DFT results

Calculations on Fe2P-type Pd2Si with PBE yield a density of states within about 0.2 eV of the Fermi level of 0.237 states/eV per atom.